First-principles data

- Ni3Cd2Ga (P4/mmm): PBE bulk modulus 121 GPa
- Sb2ScAlO6 (C2/m): PBEsol average Sc-site bond length (6 nearest neighbors) 2.032 angstrom
- Si5Ge3 (P-43m), -2.4% biaxial strain in the (111) plane: GW (G₀W₀@PBE) calculated energy gap 0.7 eV
- Sn2SiGeO8 (Immm), -0.75% biaxial strain in the (001) plane: PBEsol unit-cell parameter a 5.974 angstrom, cell length b 6.319 angstrom, length of lattice vector c 6.504 angstrom, density 6.305 g cm⁻³, average nearest-neighbor distance 1.852 angstrom, shortest O–neighbor distance in the first coordination shell 1.794 angstrom
- Co9S8 (Fm-3m), (001)-plane biaxial strain: +2.25%, cell clamped out of plane: PBEsol calculated energy gap 0.0 eV [experiment: unstrained Co9S8 (Fm-3m): band gap 0 eV (metallic, no gap)]
- GaAlN2 (Pmn21): MACE-MPA-0 (machine-learned potential) V/N 11 A^3/atom
- LaGa2 (P6/mmm), (0001)-plane biaxial strain: +1.5%, cell clamped out of plane: PBEsol (remark: without LO-TO splitting) highest-frequency Γ mode without LO–TO splitting 234 1/cm
- ZnAl2O4 spinel (Fd-3m), -1.5% biaxial strain in the (001) plane: PBE calculated minimum vertical band gap 3.935 eV
- VF2 (P42/mnm): r²SCAN largest local spin magnetic moment μ_spin 2.626 Bohr magnetons
- perovskite KMgF3: GW (G₀W₀@PBE) calculated energy gap 11.3 eV
- RuIr2VO8 (Cmm2): PBE average DOS within approximately ±0.4 eV of the Fermi level 0.541 states/eV per atom, spin polarization ratio near the Fermi energy 16.18 %, largest local spin magnetic moment μ_spin 0.576 Bohr magnetons
- ZrSi2N4 (Pm), uniaxial strain ε = -1% along [100]: PET-OMAD-S (machine-learned potential) V/N 12 A^3/atom